Computed values

amorphous multicomponent oxide with In, Ga and Zn cations in a mole ratio of 10:1:1, In atom (bonded to 6 O at 2.11 to 2.25 Å) (the higher in coupling of 2 such), non-defective cell, melt-quench realization 5; r2SCAN meta-GGA (remark: such values missed their lab check, which had only other elements; a learned potential made the glass); ¹¹⁵In nuclear quadrupole coupling constant (C_Q): 153 MHz; ηQ: 0.33